DFT results

compound	system	functional	remark	quadrupole coupling C_Q of ⁷¹Ga [MHz]
amorphous form of InGaZnO4	Ga atom (bonded to 4 O; 3.76 Å from the defect) at an O vacancy holding one H (charge -1; as H on metal; the missing O was bonded to 1 In and 3 Zn; nearest metals Zn at 1.7 Å, Zn at 1.9 Å, Zn at 2.6 Å, In at 3.1 Å and Ga at 3.3 Å)	LAK on r2SCAN geometries	such values missed their lab check; a learned potential made the glass; metals trap two of the electrons, and in HSE06 such forms are almost never as stable as charge +1	15.8